Simulation summary

P-type transport in trigonal Bi₂Mg₄O₉ (No. 165) was studied in r2SCAN with spin–orbit coupling (remark: The holes are so heavy that they may hop rather than move in bands, which the calculation assumes), where its S at carrier concentration 1e+18 cm⁻³ and T = 900 K equals 876 μV/K, its S at carrier concentration 1e+19 cm⁻³ and T = 900 K equals 678 μV/K, its S at carrier concentration 1e+20 cm⁻³ and T = 900 K equals 480 μV/K and its S at carrier concentration 1e+21 cm⁻³ and T = 900 K equals 283 μV/K.

Within r2SCAN+rVV10, chalcopyrite LISe (evaluated at temperature T = 300 K) is found to have a wavenumber below which modes carry 50% of the heat in a polycrystal with 100 nm grains of 40 1/cm and a wavenumber below which modes carry 90% of the heat in a polycrystal with 100 nm grains of 82 1/cm.